Calculated properties

## Bi2TeO6 (space group Cmce), (110) surface, ending in O over Bi
DFT-r2SCAN results
surface formation energy: 1.02 J m-2

## monoclinic strontium aluminate, silicon substitutional on aluminum ($\mathrm{Si_{Al}}$), 2a site at x = 0.22, y = 0.32, z = 0.71, growth conditions giving the lowest defect formation energy
r2SCAN with HSE06 band edges results
remark: further charges may be stable
formation energy ΔE$_f$ with the Fermi level at the center of the bandgap: -0.86 eV

## tetragonal ordered Mg$_{0.5}$Hg$_{0.25}$Cd$_{0.25}$S (space group No. 121), lithium substitutional on cadmium ($\mathrm{Li_{Cd}}$)
DFT-HSE06 results
charge-state transition level (-1/+1) referenced to the VBM: 0.82 eV
charge-state transition level (-1/+1) under the CBM: 1.76 eV

## orthorhombic Y$_5$Pd$_2$In$_4$ (space group No. 55), neutral palladium vacancy ($\mathrm{V_{Pd}}$), at the Pd-rich extreme
DFT-r2SCAN results
unrelaxed formation energy E$_f$: 2.18 eV
ΔM$_{tot}$: 0.0 μ_B

## monoclinic Nd(SO$_4$)(OH) (neodymium hydroxysulfate) (space group No. 14), oxygen self-interstitial ($\mathrm{O_{i}}$)
r2SCAN with HSE06 band edges results
unpaired electron number in the q = +2 state: 2
unpaired electron number in the q = +1 state: 1
unpaired electron number in the q = 0 state: 0.00
unpaired electron number in the q = -1 state: 1
unpaired electron number in the q = -2 state: 0.00

## triclinic ordered Sb$_2$Se$_{0.75}$S$_{2.25}$ (space group No. 2), tin substitutional on antimony ($\mathrm{Sn_{Sb}}$), atomic position 2i: 0.14, 0.82, 0.53
r2SCAN+rVV10 with HSE06 band edges results
emission bandwidth at 300 K for electron capture by a center of charge 0: 0.36 eV

## monoclinic CaO$_2$ (calcium peroxide) (space group No. 15), carbon substitutional on oxygen ($\mathrm{C_{O}}$)
DFT-HSE06 results
charge-state transition level (0/+2) referenced to the VBM: 1.19 eV
charge-state transition level (0/+2) under the CBM: 3.98 eV

## GeAsSe (space group Pnna)
r2SCAN+rVV10 results
ΔE$_f$: -0.20 eV/atom

## CuCo3(PO4)4 (space group Pm), (010) surface, ending in O over O and CuCoP2O4, from the bulk band edges
DFT-r2SCAN results
ionization potential: 8.32 eV

## Bi2S6O21 (space group P-1), O and S on each other's sites, charge: 0
DFT-r2SCAN results
remark: ends as another defect, in which an exchanged atom lies far from the site that it was given
energy cost of swapping two nearby atoms: 4.77 eV

## Ba2HfO4 (space group I4/mmm), (100) surface, ending in Ba2HfO4 over Ba2HfO4
DFT-r2SCAN results
outward displacement of the outermost Hf atoms relative to the slab centre: -0.14 Å
outward displacement of the outermost Ba atoms relative to the slab centre: -0.13 Å

## orthorhombic YAlS$_3$(121) (space group No. 62), terminated by S (out of 3 S) over 2 S (out of 3 S) and S
DFT-r2SCAN results
direction-averaged surface stress (tensile positive): 0.8 N/m

## cubic ordered Cd$_{0.75}$Zn$_{0.25}$Se (space group No. 215), zinc vacancy ($\mathrm{V_{Zn}}$)
r2SCAN+rVV10 with HSE06 band edges results
ZPL of the conduction-band-to-defect transition (initial charge state -1): 0.86 eV
Franck–Condon relaxation energy on electron trapping by the -1 charge state: 0.57 eV
mean energy of the phonons coupled to electron capture by a center of charge -1: 12 meV
lower-bound Huang-Rhys factor for capture of an electron by the defect with charge -1: 48.2
classical electron capture barrier for charge state -1: 0.04 eV

## rhombohedral FeRh$_4$Si$_2$(01-12) (space group No. 166), terminated by Fe over 2 Rh
DFT-r2SCAN results
electron work function: 4.00 eV

## rhombohedral RhF$_3$ (rhodium trifluoride) (space group No. 167), interstitial lithium ($\mathrm{Li_{i}}$)
r2SCAN with HSE06 band edges results
remark: further charges may be stable
zero-phonon transition energy for hole capture by the q = 0 defect: 2.36 eV
relaxation energy for hole capture in charge state 0: 0.31 eV
average phonon energy ⟨ħω⟩ for hole trapping at a defect of charge 0: 49 meV
lower-bound Huang-Rhys factor for capture of a hole by the defect with charge 0: 6.3
classical activation energy for non-radiative capture of a hole by the defect with charge 0: 3.43 eV
PL peak position for radiative hole capture by the 0 charge state: 2.06 eV

## Tl2PbGeS4 (space group P21/c), (30-2) surface, ending in TlPbGeS3 over TlS
r2SCAN+rVV10 results
outward displacement of the outermost Pb atoms relative to the slab centre: 0.08 Å
outward displacement of the outermost Tl atoms relative to the slab centre: 0.01 Å
outward displacement of the outermost Ge atoms relative to the slab centre: -0.49 Å

## tetragonal SrRhGa(001) (space group No. 129), terminated by Sr over Ga
DFT-r2SCAN results
outward displacement of the outermost Sr atoms relative to the slab centre: 0.00 Å

## tetragonal AgCd$_2$GaS$_4$(101) (space group No. 121), terminated by half a layer of Ag over S
DFT-r2SCAN results
surface formation energy: 0.49 J m-2

## ThCr2Ge2 (space group I4/mmm), (103) surface, ending in Cr over Ge
DFT-r2SCAN results
direction-averaged surface stress (tensile positive): 1.1 N/m

## hexagonal Si$_3$N$_4$ (silicon nitride) (space group No. 176), aluminum diffusing interstitially, β-phase, 3+ charge state
DFT-HSE06 results
E$_m$ along [0 0 1]: 0.24 eV

## cubic Zn$_3$BeTe$_4$ (space group No. 215), nitrogen substitutional on tellurium ($\mathrm{N_{Te}}$)
r2SCAN+rVV10 with HSE06 band edges results
charge-state transition level (-1/0) referenced to the VBM: 0.10 eV
charge-state transition level (-1/0) under the CBM: 2.68 eV

## monoclinic LiSr$_2$Al(CN$_2$)$_4$(001) (space group No. 15), terminated by half a layer of N over C, from the bulk band edges
DFT-r2SCAN results
ionization potential: 5.68 eV

## CsCl-type PrCd(111), terminated by Cd over Pr and, on the other side, terminated by Pr over Cd
DFT-r2SCAN results
surface energy γ̄ (mean of top and bottom surfaces): 0.99 J m-2
isotropic part of the mean tensile surface stress: 0.6 N/m

## Y3ZrZn4 (space group P4/mmm), (001) surface, ending in Zn over Y, Zn, Y, Zn and Zr
DFT-r2SCAN results
electron work function: 4.20 eV

## Y$_5$Si$_{0.75}$In$_{2.25}$ (space group No. 193), random solid solution
DFT-r2SCAN results
volume: 28.2 Å³ per atom

## Tl3Pm2ErTe6 (space group C2/m), V_Tl× center, site 2a at 0 0 0, Tl-rich
r2SCAN+rVV10 results
defect formation enthalpy ΔH$_f$: 0.63 eV

## orthorhombic CaAlO(BO$_3$) (space group No. 37), magnesium substitutional on aluminum ($\mathrm{Mg_{Al}}$)
r2SCAN with HSE06 band edges results
remark: further charges may be stable
emission bandwidth at 300 K for electron capture by a center of charge 0: 0.78 eV

## alpha-quartz germanium dioxide (space group No. 152), vacancy–vacancy defect pair ($\mathrm{V_{O}}$–$\mathrm{V_{Ge}}$)
DFT-r2SCAN results
remark: the host may rearrange around v_Ge–v_O(-4); v_Ge–v_O(-4) may not be converged; v_Ge–v_O can rearrange into a lower defect
metastable charge-state transition level (-4/-3) referenced to the VBM: 4.20 eV

## triclinic Ag$_2$BiS$_3$(212) (space group No. 2), terminated by Ag$_2$BiS$_3$ over Ag$_2$BiS$_3$
DFT-r2SCAN results
direction-averaged surface stress (tensile positive): 0.4 N/m

## monoclinic hafnium oxide, strontium–aluminum defect pair ($\mathrm{Sr_{Hf}}$–$\mathrm{Al_{Hf}}$)
DFT-r2SCAN results
lowest obtained energy ΔE$_{min}$ at 4.54 Å defect spacing and charge -3, measured from the closest-pair configuration: 0.49 eV

## orthorhombic Rb$_2$S$_5$ (rubidium pentasulfide) (space group No. 19), (001)-oriented surface, terminated by S over RbS
r2SCAN+rVV10 results
calculated surface gap: 1.96 eV

## tetragonal CuIn$_3$P$_2$Te$_2$(001) (space group No. 115), terminated by half a layer of Cu over Te
r2SCAN+rVV10 results
surface formation energy: 0.43 J m-2